Calculated properties

Compound & System & Functional & Remark & Result \\
\hline
a-Al2O3 with OH coverage of 7.2 nm⁻² & surface Al atom (bonded to 5 O; 1.9 Å below the adsorbate-free surface's top heavy atom) beside intact adsorbed CF2, surface coverage 0.90 nm⁻² & HSE06 ΔSCF on r2SCAN+rVV10 geometries & its lab check passed, but had no case like this; one small patch, and a learned potential made the glass; the surface is metastable, as it has a lower form; at best metastable, as a reacted form is lower; a bond of the surface opens & core-level Al 2p3/2 binding-energy shift (relative to the substrate's own line) 0.51 eV \\
ligand exchange reaction [Fe(H2O)6]²⁺ + C3H4N2 → [Fe(C3H4N2)(H2O)5]²⁺ + H2O in water & ligand, in any protonation state: pyrazole & ωB97M-V/SMD//B3LYP-D4 with 12 explicit outer waters & this method missed its lab check; the method's mean absolute error on like measurements is 1.8 log units & log10 of the binding constant at 25 °C 2.6; standard Gibbs energy of reaction at 25 °C -15.1 kJ/mol \\
gaseous Ge(O)H2⁺ & doublet, cation of: dihydridooxogermanium & ωB97X-D3(BJ) & the ion is at best metastable & Hirshfeld charge on the Ge atom 0.89 e; Hirshfeld charge on the O atom -0.04 e; Hirshfeld charge on each H atom 0.08 e; Hirshfeld spin population on the Ge atom 0.02; Hirshfeld spin population on the O atom 0.94; Hirshfeld spin population on each H atom 0.02 \\
Si(nPr)Cl3 adsorbed on hydroxylated anatase TiO2(001), with 4.7 terminal OH per nm² & coverage 0.78 per nm², intact & r2SCAN+rVV10 & the real surface's reconstruction is left out & net Bader charge on the adsorbate 0.18 e; vacuum level shift on adsorption -0.06 eV \\
the aqueous half-reaction [Cu(C3H6NO3)(H2O)4]⁺ + e⁻ ⇌ [Cu(C3H6NO3)(H2O)2] + 2 H2O & ligand, in any protonation state: L-serinate & PBE0-D3(BJ)/SMD//B3LYP-D4 with 12 explicit outer waters & the method's mean absolute error on like measurements is 0.19 V & standard reduction potential vs SHE 0.06 V \\
FeCl⁻ formation through loss of neutral CO in DEA to gaseous FeCl(CO) & - & B2GP-PLYP-D3(BJ)//ωB97X-D3(BJ) & not checked against measurements; spin-contaminated & thermochemical threshold energy at 0 K -0.18 eV \\
zinc oxide & O-site As (AsO) & HSE06 & not checked against measurements & emission width at 300 K (hole capture at charge -1) 0.47 eV \\
the aqueous reaction CH3C(O)OOH + Ge(OH)2(GeH3)2 → CH3COOH + Ge(OH)2(GeH3)(OGeH3) & undissociated molecules at 1 mol/L in pure water, no explicit solvent & DLPNO-CCSD(T)/CBS//B3LYP-D4 plus ωB97M-V/SMD solvation & checked against only a few measurements & Gibbs energy of reaction at 25 °C -386.4 kJ/mol \\